Computed values

Crystal  Space group  Method  Result  experiment
Na2La2O2I5  C2/m  r²SCAN  atomic volume 31 Å^3/atom  -
Lu1 Mo2 Si2  I4/mmm  GGA-PBE  net magnetization 0.0 μ_B/atom  -
Cl6 Ge2 K1 Rb1  Pm  HSE  calculated direct gap E$_g$^dir 4.57 eV  -
Be1 Se2 Zn1  P$\bar{4}$m2  r2SCANh  ΔH$_f$ -0.9 eV/atom  -
Mn1 O4 Tc1  Cmmm  r²SCAN  maximum local magnetic moment 2.42 μB; magnetisation μ$_{0M}$ 0.00 T; ferromagnetic stabilization energy relative to the lowest competing magnetic order -118 meV per magnetic atom  -
Ag1 I4 Na2  C2/m  r²SCAN  maximum local magnetic moment 0.21 μB; magnetisation μ$_{0M}$ 0.00 T; ferromagnetic stabilization energy relative to the lowest competing magnetic order -12 meV per magnetic atom  -
Ag1 Co1 F5  C2/c  a study of an altermagnet's splitting in HSE06 (with r2SCAN+U's k-mesh correction)  mean AM spin splitting at the HSE06 level 0.022 eV  -
BaEuCd2  Fm-3m  r²SCAN  compression modulus 26 GPa  -
PO2  Cm  r2SCAN+rVV10  crystal density 2.81 g/cc; cohesion energy 5.06 eV/atom  PO2 (phase not stated): density = 2.54 g/cm³ (294 K, orthorhombic)
Au1 Rb1 Se3 U1  Cmcm  r2SCAN+rVV10  atomic volume 28 Å^3/atom  -
Cu3 H6 Ir1  R$\bar{3}$m  r²SCAN  high-frequency dielectric constant ε$_∞$ (r2SCAN) 7.69  -
Co3 F4 O1  Imm2  r2SCAN+U  calculated energy gap 3.1 eV  -
F3 S1 Ta1  Immm  HSE  calculated direct gap E$_g$^dir 2.69 eV  -
Gd1 O5 Yb4  I4/m  r²SCAN  atomic volume 14 Å^3/atom  -
C1 Lu1 Ni4  P6/mmm  PBEsol+DMFT at 600 K with a fixed double counting, paramagnetic  charge gap of the paramagnetic DMFT solution 0.0 eV; effective mass enhancement from dynamical mean-field theory 1.3; DMFT-calculated electronic heat capacity coefficient per f.u. 18.6 mJ/(mol K²); largest unscreened (instantaneous) local moment along one axis within DMFT 1.05 μB; maximum persistent local moment μ$_{loc}$ (one Cartesian component, paramagnetic DMFT) 0.1 μB  -
Cr1 Cu1 Te2  Fd$\bar{3}$m  r²SCAN  ΔH$_f$ -0.2 eV/atom  -